Calculated properties

[MS2] FePS3 (C2/m): magnetic moment = 0.00 Bohr magnetons per atom
[vdW-DF2] FeGe(OH)6 (P1): magnetic moment = 0.00 Bohr magnetons per atom